DFT results

When C16H10BrNO3 [P-1] is calculated with r2SCAN+SOC, the valence spin splitting is 0.00 meV, the valence spin splitting coefficient α is 0.00 eV Å, the conduction spin splitting is 0.00 meV and the conduction spin splitting coefficient α is 0.00 eV Å.
When TlInP₂S₆ [P1̄] is calculated with r2SCAN+SOC, the valence spin splitting is 0.00 meV, the valence spin splitting coefficient α is 0.00 eV Å, the conduction spin splitting is 0.00 meV and the conduction spin splitting coefficient α is 0.00 eV Å.
When Ba₂MgRe₂N₆ [R3̄m] is calculated with r2SCAN+SOC, the valence spin splitting is 0.00 meV, the valence spin splitting coefficient α is 0.00 eV Å, the conduction spin splitting is 0.00 meV and the conduction spin splitting coefficient α is 0.00 eV Å.
We ran r2SCAN+SOC on AgSc(SeO₄)₂ [C2/m] and found that its valence spin splitting is 0.00 meV, its valence spin splitting coefficient α is 0.00 eV Å, its conduction spin splitting is 0.00 meV and its conduction spin splitting coefficient α is 0.00 eV Å.
When KTaCl₂F₄ [P4₂/mcm] is calculated with r2SCAN+SOC, the valence spin splitting is 0.00 meV, the valence spin splitting coefficient α is 0.00 eV Å, the conduction spin splitting is 0.00 meV and the conduction spin splitting coefficient α is 0.00 eV Å.
We ran r2SCAN+SOC on C₁₆H₁₅N₃O₂S [P1̄] and found that its valence spin splitting is 0.00 meV, its valence spin splitting coefficient α is 0.00 eV Å, its conduction spin splitting is 0.00 meV and its conduction spin splitting coefficient α is 0.00 eV Å.
When Sr₂Cu₂ZrS₅ [C2/m] is calculated with r2SCAN+SOC, the valence spin splitting is 0.00 meV, the valence spin splitting coefficient α is 0.00 eV Å, the conduction spin splitting is 0.00 meV and the conduction spin splitting coefficient α is 0.00 eV Å.
When Zn3V2TeO10 [P21/c] is calculated with r2SCAN+SOC, the valence spin splitting is 0.00 meV, the valence spin splitting coefficient α is 0.00 eV Å, the conduction spin splitting is 0.00 meV and the conduction spin splitting coefficient α is 0.00 eV Å.